Simulation summary

1. cubic BaCu<sub>3</sub>Ti<sub>4</sub>O<sub>12</sub> (Im-3): r²SCAN+U Neel temperature 11 K, magnetic ordering temperature in the mean-field approximation 15 K, Curie-Weiss temperature θ<sub>CW</sub> -5.1 K, magnon bandwidth 12 meV, fastest spin-wave speed 3.2 km/s